Calculated properties

When the reaction Ru(tmm)(CO)3 → Ru(tmm)(CO)2* + CO (Ru(tmm)(CO)3 = tricarbonyl(trimethylenemethane)ruthenium) on hydroxylated monoclinic HfO2(-111), with 2.3 terminal OH and 2.3 bridging OH per nm² (1.31 nm² cell) is calculated with r2SCAN+rVV10, the Ru–O separation at the saddle point for the bond that forms is 2.74 angstrom, the dTS(Ru–C) of the bond cleaved in the reaction is 2.56 angstrom and the lower bound for the imaginary normal-mode frequency of the first-order saddle point is 115 cm⁻¹. When the reaction Ru(acac)2(CO)2 → Ru(acac)(CO)2* + acac* (Ru(acac)2(CO)2 = bis(acetylacetonato)dicarbonylruthenium) on bare Cu(111) (1.48 nm² cell) is calculated with r2SCAN+rVV10, the shorter of the two scissile ruthenium–oxygen bond distances at the transition state is 2.86 angstrom, the ruthenium–oxygen distance in the transition state for the longer of the two such bonds broken in the reaction is 4.54 angstrom, the lower bound for the imaginary normal-mode frequency of the first-order saddle point is 44 cm⁻¹ and the zero-point energy difference between the transition state and the separated reactants is -0.12 eV. When the reaction Ru(dmbd)(CO)3 → Ru(dmbd)(CO)2* + CO (Ru(dmbd)(CO)3 = tricarbonyl(2,3-dimethylbutadiene)ruthenium) on silicon (100)-(2×1) surface in which every dimer carries one OH group and one hydrogen atom (OH always on the same side of the row) (1.18 nm² cell) is calculated with r2SCAN+rVV10, the Ru–O separation at the saddle point for the bond that forms is 2.59 angstrom, the dTS(Ru–C) of the bond cleaved in the reaction is 2.56 angstrom, the lower bound for the imaginary normal-mode frequency of the first-order saddle point is 101 cm⁻¹ and the zero-point energy difference between the transition state and the separated reactants is -0.03 eV. We ran r2SCAN+rVV10 on the reaction RuCpEt(CO)2 → Ru(C5H5)Et(CO)* + CO (RuCpEt(CO)2 = dicarbonyl(cyclopentadienyl)(ethyl)ruthenium) on (0001) surface of wurtzite CoO bearing 5.7 bridging OH groups per square nanometre, representing cobalt native oxide (1.40 nm² cell) and found that its Ru–O separation at the saddle point for the bond that forms is 2.21 angstrom, its dTS(Ru–C) of the bond cleaved in the reaction is 2.47 angstrom and its lower bound for the imaginary normal-mode frequency of the first-order saddle point is 143 cm⁻¹.